DFT results

Compound & System & Theory & Remark & Core-level Sc 2p binding-energy shift (relative to Sc on Hf's site at charge -1) [eV] \\
\hline
m-HfO$_2$ & Sc$_{Hf}$–S$_{O}$ complex, charge +3, on the O site with 3 Hf at 2.04 to 2.14 Å, atom: Sc with 6 O at 2.02 to 2.39 Å and 1 S at 2.48 Å, part of the defect & PBEsol ΔSCF on r2SCAN geometries & such values missed their lab check, which had only other elements & 0.51 \\